Calculated properties

Crystal & Case & Functional & Remark & ΔBE_initial(O 1s) vs. substrate peak [eV] \\
\hline
unfunctionalized (0001) face of hexagonal La$_2$O$_3$ & surface O atom (bonded to 4 La; 0.8 Å below the adsorbate-free surface's top heavy atom) beside intact adsorbed HfCl4, coverage 0.83 per nm² & r2SCAN ΔSCF on r2SCAN+rVV10 geometries & its lab check passed, but had no case like this; the substrate's O line converged slowly & -0.23 \\